{"compound": "NaPbRhH6 (sodium lead rhodium hydride)", "space_group": "F-43m", "method": "PBEsol+SOC", "conduction-band effective mass [m_e]": 0.47}
{"compound": "Sc2S2Se", "space_group": "R-3m", "method": "rev-vdW-DF2", "conduction-band effective mass [m_e]": 0.77}
{"compound": "Rb2MgCdF6 (rubidium magnesium cadmium fluoride)", "space_group": "Fm-3m", "system": "(001) biaxial strain, ε = -2%", "method": "HLE16", "conduction-band effective mass [m_e]": 0.80}
{"compound": "Sn2SiSSe5", "space_group": "P3m1", "method": "HISS", "conduction-band effective mass [m_e]": 0.48}
{"compound": "Ba3RhC3N3", "space_group": "P63/m", "system": "-1.6% [11-20] uniaxial strain", "method": "DFT (r2SCAN)", "conduction-band effective mass [m_e]": 0.73}
{"compound": "Zn3GeS4", "space_group": "Pmm2", "method": "AM05", "conduction-band effective mass [m_e]": 0.56}
{"compound": "CH4", "space_group": "I-43m", "system": "at p = 1 GPa", "method": "rVV10", "conduction-band effective mass [m_e]": 0.64}
{"compound": "Li2Ge2Te3", "space_group": "C2/m", "method": "TASK", "conduction-band effective mass [m_e]": 0.10}